Simulation summary

With r2SCAN meta-GGA, we obtain for InP in P-6m2 a density of electronic states g(E) within roughly 0.2 eV on either side of the Fermi level of 0.440 states/eV per atom, an average Fermi velocity of 8.785 10⁵ m/s and a total energy per atom referenced to the zinc-blende (B3) structure of 486.2 meV atom⁻¹.
With DFT-LDA, we obtain for AgCu2In in F-43m (at 2 GPa) a density of electronic states g(E) within roughly 0.2 eV on either side of the Fermi level of 0.267 states/eV per atom and an average Fermi velocity of 12.84 10⁵ m/s.
With DFT (PBE), we obtain for AlB2-type LuSi2 (+1.5% (0001) biaxial strain, out-of-plane dimension fixed) a density of electronic states g(E) within roughly 0.2 eV on either side of the Fermi level of 0.524 states/eV per atom, an average Fermi velocity of 7.075 10⁵ m/s, an E_strained − E_unstrained of 5.153 meV atom⁻¹ and an avg. in-plane stress (+ = tension) of 3.211 GPa.
Calculations on CoNi2Cu4 in Imm2 (+1.5% strain applied along the [010] axis) with DFT (PBE) yield a density of electronic states g(E) within roughly 0.2 eV on either side of the Fermi level of 1.035 states/eV per atom, a spin polarization near the Fermi level of -58.87 %, a highest spin magnetic moment among all atomic sites of 1.630 μ_B, an E_strained − E_unstrained of 0.860 meV atom⁻¹ and a uniaxial stress (tension positive) of 1.684 GPa.
Calculations on Ti2SeS in Imm2 (+0.75% biaxial strain parallel to (100)) with GFN1-xTB (tight binding) yield a density of electronic states g(E) within roughly 0.2 eV on either side of the Fermi level of 2.737 states/eV per atom, an average Fermi velocity of 0.520 10⁵ m/s, an E_strained − E_unstrained of 1.147 meV atom⁻¹ and an avg. in-plane stress (+ = tension) of 1.181 GPa.
With r2SCAN meta-GGA, we obtain for TaNbCo6 in P4/mmm a density of electronic states g(E) within roughly 0.2 eV on either side of the Fermi level of 0.724 states/eV per atom.
Calculations on Cu2CdSn in P-6m2 (+2.4% (11-20) biaxial strain, out-of-plane dimension fixed) with PW91 yield a density of electronic states g(E) within roughly 0.2 eV on either side of the Fermi level of 0.478 states/eV per atom and an average Fermi velocity of 9.379 10⁵ m/s.
With r2SCAN meta-GGA, we obtain for Nb2CN in P4/mmm a density of electronic states g(E) within roughly 0.2 eV on either side of the Fermi level of 0.431 states/eV per atom and an average Fermi velocity of 7.977 10⁵ m/s.
With rev-vdW-DF2, we obtain for FeNbSe4 in P-6m2 a density of electronic states g(E) within roughly 0.2 eV on either side of the Fermi level of 0.722 states/eV per atom, a spin polarization near the Fermi level of -15.45 % and a highest spin magnetic moment among all atomic sites of 1.631 μ_B.
With DFT (PBE), we obtain for HfTiV2N4 in P2/m (+2% biaxial strain parallel to (001)) a density of electronic states g(E) within roughly 0.2 eV on either side of the Fermi level of 0.543 states/eV per atom.
Calculations on Hf3NbN4 in R-3m (-2% biaxial strain parallel to (0001)) with RPBE (remark: doubtful) yield a density of electronic states g(E) within roughly 0.2 eV on either side of the Fermi level of 0.358 states/eV per atom.
Calculations on A15 Nb3Rh (-1.6% biaxial strain parallel to (001)) with WC yield a density of electronic states g(E) within roughly 0.2 eV on either side of the Fermi level of 0.798 states/eV per atom.
With DFT (PBE), we obtain for Ti3MoSi4 in Pm (+2% uniaxial strain along [010]) a density of electronic states g(E) within roughly 0.2 eV on either side of the Fermi level of 0.665 states/eV per atom, an E_strained − E_unstrained of 3.024 meV atom⁻¹ and a uniaxial stress (tension positive) of 3.119 GPa.
With r2SCAN meta-GGA, we obtain for fluorite-type PtSn2 (-0.8% biaxial strain parallel to (001)) a density of electronic states g(E) within roughly 0.2 eV on either side of the Fermi level of 0.300 states/eV per atom and an average Fermi velocity of 9.623 10⁵ m/s.
Calculations on delta-AuSn in P6_3/mmc ([0001]–[11-20] shear strain: +4.5%) with optB86b-vdW yield a density of electronic states g(E) within roughly 0.2 eV on either side of the Fermi level of 0.338 states/eV per atom, an average Fermi velocity of 11.12 10⁵ m/s, an E_strained − E_unstrained of 3.657 meV atom⁻¹ and a shear stress component of 1.165 GPa.
Calculations on Hf3Zr2C4N in Cm (-3% (100) biaxial strain, out-of-plane dimension fixed) with LAK yield a density of electronic states g(E) within roughly 0.2 eV on either side of the Fermi level of 0.136 states/eV per atom.
Calculations on LaAu3SiAl in P2/m with DFT (PBEsol) yield a density of electronic states g(E) within roughly 0.2 eV on either side of the Fermi level of 0.361 states/eV per atom.
Calculations on TiHfCN in Cm with DFT (PBEsol) yield a density of electronic states g(E) within roughly 0.2 eV on either side of the Fermi level of 0.315 states/eV per atom.
Calculations on Hg3SeTe2 in P-3m1 (at 1 gigapascals) with DFT (PBE) (remark: doubtful) yield a density of electronic states g(E) within roughly 0.2 eV on either side of the Fermi level of 0.527 states/eV per atom.
With rev-vdW-DF2, we obtain for ZrMoS4 in P-6m2 (+3% biaxial strain parallel to (0001)) (remark: doubtful) a density of electronic states g(E) within roughly 0.2 eV on either side of the Fermi level of 0.201 states/eV per atom.
With vdW-DF2, we obtain for HfTiSSe3 in P3m1 (+1.5% uniaxial strain along [11-20]) (remark: doubtful) a density of electronic states g(E) within roughly 0.2 eV on either side of the Fermi level of 0.127 states/eV per atom.
Calculations on ZrTiC2 in C2/m with r²SCAN+rVV10 yield a density of electronic states g(E) within roughly 0.2 eV on either side of the Fermi level of 0.133 states/eV per atom.
Calculations on ZrSi2 in I4/mmm with PBE+SOC yield a density of electronic states g(E) within roughly 0.2 eV on either side of the Fermi level of 0.801 states/eV per atom and an average Fermi velocity of 4.559 10⁵ m/s.
With PBE+D3(BJ), we obtain for Te in Pm-3m a density of electronic states g(E) within roughly 0.2 eV on either side of the Fermi level of 0.562 states/eV per atom and an average Fermi velocity of 15.59 10⁵ m/s.
Calculations on Zr2TiSSe5 in Cm (at 2 gigapascals) with PBE+D3(BJ) yield a density of electronic states g(E) within roughly 0.2 eV on either side of the Fermi level of 0.173 states/eV per atom.
With DFT (PBEsol), we obtain for ZrNi in R-3m (at 7.5 gigapascals) a density of electronic states g(E) within roughly 0.2 eV on either side of the Fermi level of 0.781 states/eV per atom, an average Fermi velocity of 4.315 10⁵ m/s and an enthalpy difference with respect to the P4/nmm structure of 200.0 meV atom⁻¹.
With vdW-DF-cx, we obtain for LaPbAlNbO6 in F-43m a density of electronic states g(E) within roughly 0.2 eV on either side of the Fermi level of 0.514 states/eV per atom.
With r2SCAN meta-GGA, we obtain for W7Ta in P-4m2 (remark: doubtful) a density of electronic states g(E) within roughly 0.2 eV on either side of the Fermi level of 0.425 states/eV per atom.
With LAK, we obtain for Nb4CAs3 in Pmmm a density of electronic states g(E) within roughly 0.2 eV on either side of the Fermi level of 0.704 states/eV per atom.
Calculations on Cu2SSe in P3m1 with DFT (PBE) yield a density of electronic states g(E) within roughly 0.2 eV on either side of the Fermi level of 0.805 states/eV per atom and an average Fermi velocity of 4.111 10⁵ m/s.
Calculations on a sheet of NbSe2 (-1.2% uniaxial strain in its plane, at right angles to a shortest lattice vector) with GFN1-xTB (tight binding) yield a density of electronic states g(E) within roughly 0.2 eV on either side of the Fermi level of 1.610 states/eV per atom, an E_strained − E_unstrained of 0.169 meV atom⁻¹ and a 2D uniaxial stress σ (positive in tension) of -0.101 N/m.
With revTPSS, we obtain for RePC in Pmm2 a density of electronic states g(E) within roughly 0.2 eV on either side of the Fermi level of 0.330 states/eV per atom.